Computed values

UMgNa₂Se₄ (P2/m) / r2SCAN+rVV10 / distance between the nearest magnesium and selenium atoms: 2.78 Å / distance between the nearest uranium and selenium atoms: 2.79 Å / distance between the nearest sodium and selenium atoms: 2.96 Å
ordered Ba₀.₅Ca₀.₅F₂ (I4₁/amd) / DFT (r2SCAN) / distance between the nearest calcium and fluorine atoms: 2.43 Å / distance between the nearest barium and fluorine atoms: 2.63 Å
Ru₂MnTa (P4/mmm) / DFT (r2SCAN) / distance between the nearest manganese and ruthenium atoms: 2.68 Å / distance between the nearest tantalum and ruthenium atoms: 2.69 Å
V₄LuGd₃O₁₆ (C222) / DFT (r2SCAN) / distance between the nearest vanadium and oxygen atoms: 1.71 Å / distance between the nearest lutetium and oxygen atoms: 2.27 Å / distance between the nearest gadolinium and oxygen atoms: 2.31 Å
AlEu₂LiSi₂ (Ibam) / DFT (r2SCAN) / distance between the nearest aluminum and silicon atoms: 2.59 Å / distance between the nearest lithium and silicon atoms: 2.68 Å / distance between the nearest europium and silicon atoms: 3.14 Å
C₂₁H₁₈O (P-1) / r2SCAN+rVV10 / distance between the nearest carbon and hydrogen atoms: 1.08 Å / distance between the nearest carbon and oxygen atoms: 1.22 Å / shortest C–C distance: 1.39 Å
Zn₇Ag₂Sc₃ (R-3m) / DFT (r2SCAN) / shortest Zn–Zn distance: 2.56 Å / distance between the nearest silver and zinc atoms: 2.66 Å / distance between the nearest scandium and zinc atoms: 2.98 Å / distance between the nearest scandium and silver atoms: 3.02 Å
Sn₄Cu₃MgCa₂ (P-4m2) / DFT (r2SCAN) / distance between the nearest copper and tin atoms: 2.54 Å / distance between the nearest magnesium and tin atoms: 2.77 Å / distance between the nearest calcium and copper atoms: 3.32 Å
ZnRh₂Y₆ (Immm) / DFT (r2SCAN) / shortest Rh–Rh distance: 2.65 Å / distance between the nearest yttrium and rhodium atoms: 2.71 Å / distance between the nearest yttrium and zinc atoms: 3.06 Å
C₇H₇NO₃ (P-1) / r2SCAN+rVV10 / distance between the nearest hydrogen and nitrogen atoms: 1.03 Å / distance between the nearest carbon and hydrogen atoms: 1.08 Å / distance between the nearest carbon and oxygen atoms: 1.22 Å / distance between the nearest carbon and nitrogen atoms: 1.35 Å / shortest C–C distance: 1.39 Å
CuPd₆Ti₅ (Immm) / DFT (r2SCAN) / distance between the nearest titanium and palladium atoms: 2.68 Å / distance between the nearest palladium and copper atoms: 2.69 Å / shortest Ti–Ti distance: 2.78 Å
Sc4AgZn3 (R-3m) / DFT (r2SCAN) / distance between the nearest scandium and zinc atoms: 2.86 Å / distance between the nearest scandium and silver atoms: 2.92 Å
Pd₃Ni (P6₃/mmc) / DFT (r2SCAN) / shortest Pd–Pd distance: 2.68 Å / distance between the nearest nickel and palladium atoms: 2.70 Å
GaHgSCl (P3m1) / r2SCAN+rVV10 / distance between the nearest gallium and chlorine atoms: 2.12 Å / distance between the nearest gallium and sulfur atoms: 2.31 Å / distance between the nearest mercury and chlorine atoms: 3.57 Å
Ir₅CrP (P4/mmm) / DFT (r2SCAN) / distance between the nearest iridium and phosphorus atoms: 2.40 Å / distance between the nearest chromium and iridium atoms: 2.69 Å / shortest Ir–Ir distance: 2.69 Å
SnHg₂Cs₂I₄ (I4/mmm) / r2SCAN+rVV10 / distance between the nearest mercury and tin atoms: 2.96 Å / distance between the nearest tin and iodine atoms: 3.12 Å / distance between the nearest cesium and iodine atoms: 3.90 Å
SnCuAg₂Se₄ (I-4) / r2SCAN+rVV10 / distance between the nearest copper and selenium atoms: 2.37 Å / distance between the nearest tin and selenium atoms: 2.57 Å / distance between the nearest silver and selenium atoms: 2.61 Å
Bi₃Ni₄La₄Sb₅ (P-4m2) / r2SCAN+rVV10 / distance between the nearest nickel and antimony atoms: 2.55 Å / shortest Bi–Bi distance: 3.15 Å / distance between the nearest bismuth and antimony atoms: 3.15 Å / distance between the nearest lanthanum and nickel atoms: 3.22 Å
Sr₂SiSe₄ (Ama2) / r2SCAN+rVV10 / distance between the nearest silicon and selenium atoms: 2.28 Å / distance between the nearest strontium and selenium atoms: 2.97 Å
K2Li2PuO4 (C2/m) / r2SCAN+U / distance between the nearest lithium and oxygen atoms: 1.94 Å / distance between the nearest plutonium and oxygen atoms: 2.22 Å / distance between the nearest potassium and oxygen atoms: 2.82 Å
Pu₃AgRb₂O₁₂ (R-3m) / DFT (r2SCAN) / distance between the nearest plutonium and oxygen atoms: 1.81 Å / distance between the nearest silver and oxygen atoms: 2.42 Å / distance between the nearest rubidium and oxygen atoms: 3.07 Å
Sr2CuTiSe5 (Cmc21) / DFT (r2SCAN) / distance between the nearest copper and selenium atoms: 2.36 Å / distance between the nearest titanium and selenium atoms: 2.57 Å / distance between the nearest strontium and selenium atoms: 3.04 Å
LaAlGe (I41md) / DFT (r2SCAN) / distance between the nearest aluminum and germanium atoms: 2.46 Å / distance between the nearest lanthanum and germanium atoms: 3.29 Å
Pt₂Mg₃Ba₂ (C2/m) / DFT (r2SCAN) / distance between the nearest magnesium and platinum atoms: 2.73 Å / distance between the nearest barium and platinum atoms: 3.30 Å
Au₂BaSe₂ (I4₁/amd) / r2SCAN+rVV10 / distance between the nearest gold and selenium atoms: 2.43 Å / distance between the nearest barium and selenium atoms: 3.25 Å
Na3YSc2S6 (C2/m) / DFT (r2SCAN) / distance between the nearest scandium and sulfur atoms: 2.61 Å / distance between the nearest yttrium and sulfur atoms: 2.72 Å / distance between the nearest sodium and sulfur atoms: 2.81 Å
CoMnB₃ (Cmcm) / DFT (r2SCAN) / shortest B–B distance: 1.73 Å / distance between the nearest cobalt and boron atoms: 2.03 Å / distance between the nearest manganese and boron atoms: 2.27 Å
CaPd4Bi12 (Im-3) / r2SCAN+rVV10 / distance between the nearest palladium and bismuth atoms: 2.77 Å / distance between the nearest calcium and bismuth atoms: 3.68 Å
Sr2YPt9 (R-3m) / DFT (r2SCAN) / shortest Pt–Pt distance: 2.69 Å / distance between the nearest yttrium and platinum atoms: 3.12 Å / distance between the nearest strontium and platinum atoms: 3.14 Å
PaMn₃O₆ (P1) / r2SCAN+U / distance between the nearest manganese and oxygen atoms: 1.94 Å / distance between the nearest protactinium and oxygen atoms: 2.11 Å
TlSr2FeO5 (Cmc21) / r2SCAN+U / distance between the nearest iron and oxygen atoms: 1.86 Å / distance between the nearest thallium and oxygen atoms: 2.25 Å / distance between the nearest strontium and oxygen atoms: 2.54 Å
AlFe₅Ti₂B₂ (P4/mbm) / DFT (r2SCAN) / distance between the nearest iron and boron atoms: 2.06 Å / distance between the nearest titanium and boron atoms: 2.42 Å / distance between the nearest iron and aluminum atoms: 2.46 Å